Crystal; System; Functional; Remark; ΔE vs. bulk rutile (P42/mnm) + free NH3 at 0 K [meV per cation]; ΔE_bulk of the parent crystal vs. rutile (P42/mnm) [meV per cation]
a free-standing (001) film of 6 cation layers cut from anatase (I41/amd) TiO2; 2×2 cell, with 3 NH3 taken up on each face per 57 Å² cell; one-shot HSE06 on r2SCAN+rVV10 orbitals and geometries; "not checked against measurements; these methods wrongly put other TiO2 phases below rutile"; 47.5; -90.5